First-principles data

PBEsol on r²SCAN geometries gives an extra Mo atom in amorphous Ta50C25N25 (relaxed from the largest voids, mean over sites) (remark: not checked against measurements; a learned potential made the glass; an estimate, as the glass settled further at some sites; the glass settled further at some sites) a solution energy (against bulk Mo) of -0.07 eV.
PBEsol on r²SCAN geometries predicts that the point defect Sc_Ru in tetragonal Ru2Al3 [#139] (rich limits set by the pure elements or spontaneous vacancies, ignoring other compounds) (remark: not checked against measurements) has a solution energy (Ru-rich, Sc from bulk Sc) of 1.19 eV and a solution energy (Al-rich, Sc from bulk Sc) of -0.49 eV.
r²SCAN+rVV10 on rescaled r²SCAN geometries gives one O atom captured by the Zr monovacancy in hexagonal zirconium diboride [#191] (O next to 2 B, including the vacancy's formation, O taken from O2 gas, removed Zr referred to the pure element) (remark: not checked against measurements) a solution energy (without zero-point energy) of 4.87 eV and a solution energy (with zero-point energy from r2SCAN) of 4.91 eV.
RPBE on r²SCAN geometries predicts that Sn on W's site in WN [Pm-3m] (rich limits set by the pure elements or spontaneous vacancies, ignoring other compounds) (remark: not checked against measurements) has a solution energy (W-rich, Sn from bulk Sn) of 4.15 eV and a solution energy (N-rich, Sn from bulk Sn) of 3.68 eV.
DFT-r2SCAN gives the point defect Ga_Ni in cubic trinickel silicide [#221] (remark: not checked against measurements) a solution energy (against bulk Ga and bulk Ni) of 0.16 eV.
DFT-r2SCAN gives the point defect Sn_i in hexagonal Ta2AlC [#194] (remark: not checked against measurements; it pushes an atom of Al off its site) a solution energy (against bulk Sn) of 2.86 eV.
PBEsol on rescaled r²SCAN geometries predicts that the point defect Ar_i in tetragonal iridium oxide [#136] (most stable site, Ar next to 6 O and 6 Ir, Ar taken from Ar gas) (remark: not checked against measurements) has a solution energy (without zero-point energy) of 8.65 eV and a solution energy (with zero-point energy from r2SCAN) of 8.72 eV.
optB86b-vdW on r²SCAN geometries gives the point defect Ni_Al in cubic OsAl [#221] (remark: not checked against measurements) a solution energy (against bulk Ni and bulk Al) of 1.39 eV.